When wurtzite Zn0.67Mg0.33O with Be on 4.17% of the cation sites (stress-free, one quasi-random Zn30Mg16Be2O48 cell) is calculated with r2SCAN (remark: not checked against measurements), the kt² is 11.4 %.

When the reaction Al(CH3)3I* + MoO2I* → Al(CH3)2I* + MoO2(CH3)I* on Mo(111) is calculated with optB88-vdW//rev-vdW-DF2 (remark: this method puts whole depositions too far uphill; a pose with a barely broken bond is lower), the ΔE of reaction with adsorbates at infinite separation is -1.08 eV.

We ran transition-state theory on HSE06-D3(BJ)//r2SCAN+rVV10 with a CCSD(T) cluster correction on the etch step (*Si)3CH + NF2(g) → (*Si)3C• + NHF2(g) (NF2• taking H) on H-covered 4H-SiC(000-1) with one adatom bound to each topmost C (0.98 nm² surface cell) (remark: this method missed its lab check on barriers; on the hexagonally stacked one of this polytype's two terraces; semilocal DFT tends to lower or remove radicals' barriers; the products lie above the transition state) and found that its log10 of the elementary-step rate per free surface site in s⁻¹ from the gas at p = 1 Torr and T = 25 °C is -12.0, its log10 of the elementary-step rate per free surface site in s⁻¹ from the gas at p = 1 Torr and T = 250 °C is -5.7 and its log10 of the elementary-step rate per free surface site in s⁻¹ from the gas at p = 1 Torr and T = 600 °C is -2.2.

When α-quartz SiO2(10-10) with 7.6 vicinal silanols per nm², after replacing 2.3 OH per nm² by Cl (1.31 nm² surface cell) is calculated with RPBE//r2SCAN+rVV10, the change in vacuum level on surface modification, aligned to the potential in the slab interior is -0.16 eV.

When a surface O atom (bonded to O and 2 In; 1.2 Å below the adsorbate-free surface's top heavy atom) beside reacted F2 (split into 2 × F (on In)) on bare bixbyite In2O3(111) (coverage 0.56 per nm²) is calculated with r2SCAN on r2SCAN+rVV10 geometries (remark: other products may be lower; less sure, as electrons probably drifted into a level that the hole pulls down), the Bader charge on O in the core-hole state, including the charge of the hole is -0.45 e.

We ran r2SCAN on an O atom (bonded to 2 Ga and 2 Zn; 3.94 Å from the defect) at interstitial H (charge +1; as a hydroxyl; nearest metals Ga at 2.3 Å, Zn at 2.4 Å, Ga at 2.4 Å, Ga at 2.6 Å and Zn at 2.7 Å) in a-Ga-Zn-O (cation ratio Ga:Zn = 1:2) (remark: not checked against measurements; a learned potential made the glass; without the cell's charged background, about 0.2 eV higher per unit of positive charge; with the core hole its sign may differ) and found that its ΔE_B(O 1s, initial state) with respect to the pristine-film O average is -0.26 eV and its initial-state contribution to the O 1s binding energy shift, referenced to the same atom with no defect present is 0.01 eV.

When a surface Ge atom (bonded to 3 Si, and to Sn of the adsorbate; 1.5 Å below the adsorbate-free surface's top heavy atom) beside reacted Sn(NMe2)4 (turned into C8H26N4Sn (with H2 from the slab, on Ge)) on Si0.5Ge0.5(100) with all dimers as OH–Si–Ge–H, alternating in orientation along the row (0.82 nm⁻² coverage) is calculated with PBEsol ΔSCF on r2SCAN+rVV10 geometries (remark: its lab check passed, but had no case like this; one random arrangement of the alloy; a 3p hole stands in for the 3d one; other products may be lower), the binding energy E_b of the germanium 3d5/2 level with respect to the vacuum level of the surface without adsorbates (calibrated to one measured line) is 33.54 eV and the Ge 3d5/2 chemical shift referenced to the substrate's own Ge 3d5/2 line is 0.17 eV.

When amorphous gallium zinc oxide (5:1 Ga:Zn) with one O replaced by F (at an O position whose bonds measured 1.90 and 1.92 Å to Ga and 2.01 and 2.12 Å to Zn before the defect was created) is calculated with r2SCAN (remark: a learned potential made the glass; not checked against measurements; one site in one model; includes a lasting rearrangement of the glass), the incorporation energy of ½F2 into the O vacancy (initial charge 0, final charge +1, Fermi energy at the CBM, negative if exothermic) is -4.73 eV.

We ran RPBE on Ar at the [1-210](10-11) STGB in hcp Ru (tilt axis [1-210], boundary plane (10-11)) (one impurity atom per 0.66 nm²) (remark: only its sign in r2SCAN was checked against measurements) and found that its solute-induced change in the work of separation per solute atom in the Rice-Wang model, lowest-energy site on either fracture surface (negative = embrittling) is -8.13 eV.

We ran ωB97M-V//ωB97X-D3(BJ) on the gas-phase oxidative addition Rh(C2H4)2(acac) + GeH4 -> RhH(C2H4)2(GeH3)(acac) (acac = acetylacetonate) (acac: acetylacetonate) (remark: this method missed its lab check on activation energies) and found that its H(TS) − H(separated reactants) at 298 K on the singlet (S = 0) surface is 33.5 kJ mol⁻¹.

We ran G0W0@ωB97X-D3(BJ)//ωB97X-D3(BJ) on gaseous Ge(OH)(dmamp) (name: (1-dimethylamino-2-methyl-2-propoxo)(hydroxo)germanium) (remark: not checked against measurements) and found that its binding energy of occupied level 20 counted down from the HOMO, degenerate levels counted once is 20.5 eV, its binding energy of occupied level 21 counted down from the HOMO, degenerate levels counted once is 22.1 eV, its binding energy of occupied level 22 counted down from the HOMO, degenerate levels counted once is 23.0 eV, its binding energy of occupied level 23 counted down from the HOMO, degenerate levels counted once is 23.7 eV, its binding energy of occupied level 24 counted down from the HOMO, degenerate levels counted once is 24.5 eV and its binding energy of occupied level 25 counted down from the HOMO, degenerate levels counted once is 29.1 eV.

We ran rev-vdW-DF2 on r2SCAN+rVV10 geometries on the reaction Si-O + HCl → Si-Cl + H-O of one molecule with one Si-O bond in BPSG dielectric containing three boron and two phosphorus atoms per 14 silicon atoms (represented by Si28B6P4O75) (one site chosen for a low-lying TS, d(Si–O) = 1.61 Å, ∠Si–O–Si = 140°, 4 O on the attacked Si, 2 Si on the leaving O) (remark: barely checked against measurements; the glass is a bond-switching model; probably about 0.2 eV too low, to judge by coupled cluster on molecules; the highest of 2 saddles; the attacked bond doesn't fully break) and found that its E(TS) − E(free molecule) − E(empty glass) is 1.08 eV and its transition-state energy above the molecule's lowest state beside the bond is 1.01 eV.